Formula & Case & Theory & Remark & Result \\
\hline
MoOCl4 adsorbed on Ir(111), with a quarter layer of O in fcc hollows (2×2) & coverage 0.98 per nm², reacted: split into MoOCl3 (on Ir and O) and Cl (on Ir), 1 Mo-Cl bond opened & rev-vdW-DF2 & not checked against measurements; other products may be lower & reactive adsorption energy from the gas (negative if exothermic) -2.72 eV \\
amorphous SiO$_2$ with 4.1 OH groups/nm² & C atom (in a molecule with no bond to the surface; bonded to H, O and C) of intact adsorbed butanal, adsorbed at a surface density of 0.69 × 10¹⁴ per cm² & PBEsol ΔSCF on r2SCAN+rVV10 geometries & not checked against measurements; one small patch, and a learned potential made the glass; the surface is metastable, as it has a lower form; at best metastable, as a reacted form is lower; less sure, as electrons probably drifted into a level that the hole pulls down & core-level C 1s binding-energy shift (relative to C bonded to H, O and C in gaseous butanal) 0.13 eV \\